Simulation summary

| Compound | Symmetry | Theory | ρλ product along the least favorable axis [×10⁻¹⁶ Ω m²] |
|---|---|---|---|
| orthorhombic AgGeSr | #44 | DFT (r2SCAN) | 48.1 |